compound	symmetry	case	theory	work function Φ [eV]
orthorhombic Er3Ge4Ni4	Immm	(011) facet, without spin polarization	r²SCAN	3.63
tetragonal Fe4LuP2	P4_2/mnm	(201) facet	r²SCAN	4.05
RuSb	Pnma	(011) surface	r²SCAN	4.80
orthorhombic B3CoNb2Re	Cmcm	(113) facet	r²SCAN	4.59
D019 Fe3Sn	-	(10-10) facet	r²SCAN	4.52
orthorhombic Al5Fe6Ga	Cmmm	(132) facet	r²SCAN	4.73
Cs2SrAu2Bi2	I41/amd	(001) surface	r²SCAN+rVV10	2.60
orthorhombic CuPtTa	Pnma	(210) facet	r²SCAN	4.57
hexagonal AlCNW	P6_3mc	(10-10) facet	r²SCAN	4.06
hexagonal As2PdY2	P6_3/mmc	(10-10) facet	r²SCAN	3.91
orthorhombic MoN2Zr	Pnma	(112) facet	r²SCAN	4.06
Co2TiIn	P63/mmc	(10-11) surface	r²SCAN	4.16
monoclinic GePdSc2	P2_1/m	(100) facet	r²SCAN	3.41
trigonal BaGeSn	P-3m1	(01-12) facet	r²SCAN	3.53
orthorhombic NbS3Sb	Pnma	(001) facet	r²SCAN+rVV10	4.70
hexagonal FeRu	P6_3/mmc	(10-10) facet	r²SCAN	4.72
Fe8Si	R-3	(11-23) surface	r²SCAN	3.86
Zr3N	Pnma	(011) surface	r²SCAN	3.21
tetragonal AlFe4SiTa2	P4/mmm	(112) facet	r²SCAN	4.56
Nb3Pd	Pm-3n	(321) surface	r²SCAN	3.91
orthorhombic AgNSTi	Pmn2_1	(010) facet	r²SCAN	4.08
cubic Nb3Ni	Pm-3n	(310) facet, without spin polarization	r²SCAN	3.93
LuMnAsTe	P4/nmm	(111) surface	r²SCAN+rVV10	4.03
cubic AlFe2V	Fm-3m	(110) facet, without spin polarization	r²SCAN	4.78